DFT results

r²SCAN+rVV10 run on wurtzite GaN with Mg on 8.33% of the cation sites and Ge on 8.33% of the cation sites, stress-free, one quasi-random Ga40Mg4Ge4N48 cell, single domain (remark: not checked against measurements) finished: piezoelectric constant e33 = 0.82 C/m², piezoelectric constant e31 = -0.44 C/m², piezoelectric constant e15 = -0.31 C/m², piezoelectric constant e31,f of a clamped film = -0.66 C/m²
r²SCAN+rVV10 run on hydroxylated monoclinic HfO2(-111) at 2.3 terminal and 2.3 bridging OH per 100 Å², after adsorbing 6.1 HCl per 100 Å², surface unit cell of 1.31 nm² finished: mean Bader charge (added Cl bonded to 1 Hf) = -0.70 e, mean Cl-Hf bond length (added Cl bonded to 1 Hf) = 2.564 Å
HSE06 on r²SCAN+rVV10 geometries run on nitrogen substituted on the oxygen site at the 180° domain wall on (100) in ferroelectric Pca2_1 HfO2, with the tetragonal pattern reversed and the polar layers in register, charge -1, defect at (0.25, 0.25, 0.25) of the non-polar parent's cell, 4-fold O site, one defect per 51 Å² of wall, wall moving with oxygen crossing the cation plane (remark: not checked against measurements) finished: barrier for the same area of wall without the defect = 0.097 eV
DFT-LDA run on B-doped wurtzite AlN with B on 4.17% of cation sites, (0001) film, 0% biaxial strain, one Al46B2N48 SQS (remark: not checked against measurements) finished: static permittivity perpendicular to c (at fixed strain) = 8.23, static permittivity along c (at fixed strain) = 9.67
DFT (r2SCAN) run on amorphous InGaZnO4 (cooled at 270 K/ps), Zn atom (bonded to 3 O; 3.97 Å from the defect) at an O vacancy holding one H (charge +1; as H on metal; the missing O was bonded to 1 In and 2 Zn; nearest metals Zn at 1.8 Å, In at 2.2 Å, Zn at 2.3 Å, In at 2.8 Å and Ga at 3.1 Å) (remark: not checked against measurements; a learned potential made the glass; includes a lasting rearrangement of the glass; without the cell's charged background, about 0.2 eV higher per unit of positive charge; with the core hole its sign may differ) finished: initial-state Zn 1s binding-energy shift (relative to its element's mean in the defect-free film) = 0.63 eV, initial-state Zn 1s binding-energy shift (relative to the same atom without the defect) = -0.18 eV
DFT (r2SCAN) run on a-InGaZnO (In:Ga:Zn = 1:1:4), Zn atom (bonded to 4 O; 3.75 Å from the defect) at interstitial H (charge -1; as H on metal; nearest metals Zn at 1.7 Å, In at 1.9 Å, Zn at 2.5 Å, In at 2.9 Å and Zn at 3.2 Å) (remark: such values missed their lab check; a learned potential made the glass; usually not the lowest form at this charge) finished: quadrupole coupling C_Q of ⁶⁷Zn = 11.6 MHz, field-gradient asymmetry η = 0.72
r²SCAN+rVV10 run on TiN(111) fully covered by NH groups sitting where the next N atoms would be, Mo(CO)6 adsorbed, 0.93 nm² surface unit cell (remark: not checked against measurements) finished: molecular adsorption energy (negative if bound) = -0.46 eV
r²SCAN-D4//ωB97X-D3(BJ) run on gas-phase dissociative electron attachment e⁻ + c-C4H2F4 → C4HF4⁻ (SMILES FC1(F)[C]=CC1(F)F) + H, parent molecule: 3,3,4,4-tetrafluorocyclobutene (remark: not checked against measurements) finished: thermochemical threshold energy at 0 K = 2.28 eV
r²SCAN on rescaled PBEsol geometries run on CoAl (space group Pm-3m), free-standing 1.27 nm diameter [100] nanowire, 32 atoms per repeat, as Al16Co16, 300 K, current along the wire (remark: not checked against measurements; another spin state competes) finished: ballistic conductance (Fermi level shifted by -0.2 eV) = 9.11 G₀, ballistic conductance (Fermi level shifted by -0.1 eV) = 9.06 G₀, ballistic conductance (Fermi level shifted by +0.1 eV) = 11.9 G₀, ballistic conductance (Fermi level shifted by +0.2 eV) = 11.5 G₀
r²SCAN-D4//ωB97X-D3(BJ) run on gas-phase dissociation NsBu2 → CH3CH2CH(CH3)NC(CH3)CH2CH3 + H, parent molecule: di-sec-butylaminyl radical (remark: not checked against measurements) finished: bond dissociation energy at 0 K = 1.36 eV
r²SCAN+rVV10 run on hydroxylated (0001) surface of α-Al2O3 with a bridging OH density of 15.3 nm⁻², surface Al atom (bonded to 5 O, and to F of the adsorbate; 1.3 Å below the adsorbate-free surface's top heavy atom) beside reacted PF5 (split into F4HOP (with OH from the slab, with no bond to the surface) and F (on Al)), adsorbed at a surface density of 0.73 × 10¹⁴ per cm² (remark: other products may be lower) finished: shortest bond length Al-O = 1.86 Å, longest bond length Al-O = 1.97 Å, bond length Al-F (to the adsorbate) = 1.91 Å
hybrid DFT (HSE06) run on As dangling bond (backed by one Al, one Ga and one In) with O in place of the As near the interface of Al2O3 on As-terminated In0.5Ga0.5As(001), in the In0.5Ga0.5As layer, 0.8 Å from its lower arsenic-terminated (001) boundary with Al2O3 (interface 2) (remark: one site in one model; the defect moves or rebonds away from this site; not checked against measurements) finished: passivation reaction energy (negative if exothermic) exchanging atoms with O2 molecules and grey As (Fermi level at mid-gap of In0.5Ga0.5As) = -2.08 eV
B2GP-PLYP-D3(BJ)//ωB97X-D3(BJ) run on the gas-phase dissociative electron attachment e⁻ + OsBr3 → OsBr2⁻ + Br (remark: not checked against measurements) finished: thermochemical threshold energy at 0 K = -0.14 eV
r²SCAN+rVV10 run on Pca2_1 Hf0.5Zr0.5O2 (001) slab in vacuum (6 cation layers), polar c axis, alternating Hf and Zr planes, 3 H2O adsorbed on each surface per 26 Å² cell, surfaces labeled by the as-cut polarization (remark: not checked against measurements; the film left that phase as it relaxed, and what it became depends on the search) finished: mean bond length of O bound to 4 cations (at the polarization's negative face) = 2.23 Å, mean Bader charge of O bound to 4 cations (at the polarization's negative face) = -1.33 e, mean bond length of OH bound to 2 cations (at the polarization's negative face) = 2.21 Å, mean Bader charge of OH bound to 2 cations (at the polarization's negative face) = -0.68 e, mean Bader charge of H2O bound to no cations (at the polarization's negative face) = -0.01 e
DFT (r2SCAN) run on amorphous indium-zinc oxide (1:1 In:Zn), In atom (bonded to 5 O; 2.46 Å from the defect) at an O vacancy holding one H (charge -1; as H on metal; the missing O was bonded to 3 In and 1 Zn; nearest metals In at 1.7 Å, In at 2.3 Å, In at 2.5 Å, In at 2.5 Å and Zn at 3.5 Å) (remark: not checked against measurements; a learned potential made the glass; it may ionize in a larger cell; metals trap two of the electrons, and in HSE06 such forms are almost never as stable as charge +1; without the cell's charged background, about 0.2 eV higher per unit of positive charge; with the core hole its sign may differ) finished: initial-state In 1s binding-energy shift (relative to its element's mean in the defect-free film) = 0.13 eV, initial-state In 1s binding-energy shift (relative to the same atom without the defect) = -0.23 eV
transition-state theory with Eckart tunneling on ωB97M-V//ωB97X-D3(BJ) run on bimolecular gas-phase abstraction step SiH3 + SiCl4 → SiH3Cl + SiCl3 finished: log10 of the reaction probability per collision (100 °C, high-pressure limit) = -12.8, log10 of the reaction probability per collision (200 °C, high-pressure limit) = -10.7, log10 of the reaction probability per collision (300 °C, high-pressure limit) = -9.3, log10 of the reaction probability per collision (400 °C, high-pressure limit) = -8.3
LDA on r²SCAN geometries run on CdSe (space group P6_3mc), I3 (T2) fault on the (0001) plane (remark: not checked against measurements) finished: fault energy = -6.1 mJ/m²
PBEsol on rescaled r²SCAN geometries run on AlRh (space group Pm-3m), freestanding 0.57-nm-diameter nanowire oriented along the [111] direction, 10 atoms/cell, cell formula Al5Rh5 finished: density of states at the Fermi level (broadened, with the Fermi level inside its gap) = 0.442 states/(eV atom)
DFT (r2SCAN) run on C (space group Fd-3m), As on C's site next to interstitial H, charge 0 (remark: such values missed their lab check) finished: initial-state C 1s binding-energy shift from the perfect crystal (mean over 3 atoms 3.4 Å from the defect's centre) = -0.28 eV
r²SCAN ΔSCF on r²SCAN+rVV10 geometries run on Si(100)-(2×1) with two H atoms per dimer, one at each end, C atom (in C5H5Mg; bonded to H, 2 C and Mg; one of 5 alike) of the adsorbed product of the step Si-H* + MgCp2 → Si-Mg(C5H5)* + CpH, adsorbed at a surface density of 0.85 × 10¹⁴ per cm² (remark: not checked against measurements; the product may have lower forms) finished: core-level C 1s binding-energy shift (relative to C bonded to H, 2 C and Mg in gaseous MgCp2) = -0.43 eV, initial-state part of the C 1s shift (relative to C bonded to H, 2 C and Mg in gaseous MgCp2) = 0.70 eV, final-state (screening) part of the C 1s shift (relative to C bonded to H, 2 C and Mg in gaseous MgCp2) = -1.13 eV
HSE06 on r²SCAN geometries run on amorphous In-Ga oxide (In:Ga = 1:5), Ga atom (neighbours O at 1.78, 1.84 and 1.87 Å; nearest metal In at 2.67 Å; 2.27 Å from the defect) at an O vacancy holding one H (charge 0; as H on metal; the missing O was bonded to 1 In and 2 Ga; nearest metals In at 1.9 Å, Ga at 2.0 Å, Ga at 2.3 Å, Ga at 3.2 Å and Ga at 3.6 Å) (remark: a learned potential made the glass; this form is never the stable one in HSE06) finished: net s spin on the atom (in its PAW sphere) = 0.060 electrons, net p spin on the atom (in its PAW sphere) = 0.093 electrons, net d spin on the atom (in its PAW sphere) = 0.014 electrons
DFT (r2SCAN) run on 4H-SiC, pair made of a substitutional vanadium impurity at the Si site and H in an interstitial position, 4H polytype, charge +2, C3v symmetry, local vibrational mode: the only one found about its light atoms, mainly a stretch of C-H (remark: further local modes may be missing) finished: share of the mode's kinetic energy (on the defect's H) = 0.94, share of the mode's kinetic energy (on a C 1.09 Å from the defect's H) = 0.06, angle of the motion from the c axis (for the defect's H) = 1 degrees
HSE06 on r²SCAN+rVV10 geometries run on unsupported (001) slab of rutile GeO2 (space group P42/mnm) containing 6 cation layers, bare surfaces (remark: this method missed its lab check; the k-mesh can miss a band edge) finished: ionisation energy (from the bulk band edge, mean of both faces) = 8.17 eV
rev-vdW-DF2//r²SCAN+rVV10 run on Ru(0001) at a terrace loading of 6.0 Cl/nm², etch step *RuO3 + *Cl → RuO3Cl(g) (the Ru is an adatom, and takes Cl from the terrace), surface unit cell of 1.01 nm² (remark: not checked against measurements; a higher saddle may lie on the way; the open-shell product is less sure; the saddle may be that of another motion) finished: overall barrier (largest rise from any state to a later one, desorption included) = 4.96 eV